DFT results

rhombohedral LaAlO3, Si_Al, charge +1, S6 symmetry, atom: the defect's Si, with 6 O as neighbours by PBEsol at r2SCAN's lattice → highest local vibrational mode (LVM) frequency with only this atom allowed to move 479 1/cm
clean Ta-terminated θ-TaN(0001), ordered monolayer of the phosphonic acid C4H11O3P (R-PO(OH)2 → RPO3H* + ½ H2, R = butyl), packing density 3.84 molecules/nm², 2 per supercell by optB88-vdW on rev-vdW-DF2 geometries (remark: not checked against measurements; noisy by about 0.05 eV) → work function of the bare surface 5.26 eV